DFT results

According to RPBE, Ag segregated at the Σ5 (210)[001] symmetric tilt grain boundary in fcc Cu (solute coverage of one atom per 0.86 nm²) (remark: the same calculation in r2SCAN missed its lab check) has a segregation energy at the most stable site, relative to a substitutional site in bulk Cu (negative = favorable segregation) of -0.49 eV.